DFT results

## amorphous mixed oxide of indium, gallium and zinc in the atomic proportions 10:1:1, O atom (bonded to 4 In; 2.54 Å from the defect) at an O vacancy (charge +2; the missing O was bonded to 3 In and 1 Zn; nearest metals Zn at 2.1 Å, In at 2.2 Å, In at 2.3 Å, In at 2.3 Å and Ga at 3.4 Å)
r²SCAN results
remark: not checked against measurements; a learned potential made the glass; without the cell's charged background, about 0.2 eV higher per unit of positive charge; with the core hole its sign may differ
initial-state oxygen 1s core-electron binding energy minus its mean value in the film without defects: -0.14 eV
initial-state ΔBE(O 1s) vs. the same atom without the defect: 0.10 eV

## InGaZnO4 (amorphous, quench rate = 270 K/ps), O atom (bonded to 2 In and 2 Zn; 2.86 Å from the defect) at an O vacancy holding two H (charge 0; as two H on metals; the missing O was bonded to 2 Ga and 1 Zn; nearest metals Zn at 1.8 Å, Ga at 2.0 Å, Ga at 2.2 Å, In at 3.6 Å and Zn at 3.7 Å)
r²SCAN results
remark: such values missed their lab check; a learned potential made the glass; includes a lasting rearrangement of the glass
¹⁷O quadrupolar coupling constant C_Q: -2.83 MHz
η (EFG): 0.77

## the aqueous cleavage of the Si-Si bond of SiF-Si under the dimer of a nine-atom cage cut from Si(100) and capped with H (a cluster model of silicon) by HF2⁻, 3 further explicit waters, etchant at 1 mol/L, an alternative to the lowest path found, associative path
ωB97M-V/C-PCM//B3LYP-D4 results
remark: this method missed its lab check; rough, as a constrained structure stands in for a saddle
Gibbs free energy barrier at 25 °C (largest rise from the reactants or any preceding minimum): 72.3 kJ/mol

## Si(110), with one H on each top Si atom, after adsorbing 4.8 H per nm², 1.25 nm² cell
r²SCAN+rVV10 results
remark: a rebuilt layer, which a real surface needn't reach
Bader charge before modification (mean), lifted surface Si bonded to 1 added H: 0.67 e
post-modification mean Bader charge, lifted surface Si bonded to 1 added H: 2.07 e

## In-doped polar orthorhombic HfO2 (Pca2₁) with In on 6.25% of cation sites and charge-compensating vacancies on 1.56% of O sites, coherently strained (111) film, 0% biaxial, disorder represented by one Hf30In2O63 quasirandom cell, single ferroelectric domain, 1-axis long, 3-axis parallel to the fluorite-referenced polarization
PBEsol results
remark: not checked against measurements
elastic stiffness constant C44: 85 GPa
elastic stiffness constant C55: 83 GPa
elastic stiffness constant C66: 117 GPa

## MgO (Fm-3m), vacancy of Mg next to a vacancy of O, in its lowest form at each charge
r²SCAN results
remark: not checked against measurements
defect relaxation volume for q = 0: 3.8 Å³
minimum dE_f/dε over defect orientations for biaxial tensile strain in the (001) plane, charge state 0: -113 meV/%
max. slope of formation energy vs. (001) biaxial tensile strain across orientational variants of the defect, charge 0: -26 meV/%
lowest slope of formation energy vs. tensile strain among defect orientations, uniaxial stress along [110], charge 0: -54 meV/%
strain sensitivity of the defect formation energy under [110] uniaxial tensile stress, signed maximum over orientations (q = 0): -12 meV/%

## amorphous SiO2 with 4.1 OH per nm², etch step (*O)3Si(OH) + HF(g) + NH3(g) → (*O)3SiF + H2O(g) + NH3(g) (HF replacing OH, with NH3 as the proton's relay), at a site where one Si atom starts bonded to O at 1.59, O at 1.61, O at 1.64, O at 1.65 Å, 1.45 nm² cell
rev-vdW-DF2//r²SCAN+rVV10 results
remark: not checked against measurements; one patch of a glass that a learned potential made; one site of one small amorphous model; the surface is metastable, as it has a lower form
initial-state coadsorption energy E_coads for both molecules (negative values indicate binding): -1.81 eV
ΔE_rxn (separated reactants → separated products): -0.30 eV
energy of the adsorbed product state with respect to the separated reactants: -1.48 eV
total desorption energy of both gaseous products: 1.18 eV

## single Cr adatom on a free-standing pristine 1T-HfSe2 monolayer, adsorption site, 48-atom periodic sheet
r²SCAN+rVV10 results
highest occupied molecular orbital (HOMO) energy with respect to the vacuum on the atom's side of the sheet: -4.80 eV
LUMO energy relative to the vacuum level on the atom's side: -4.71 eV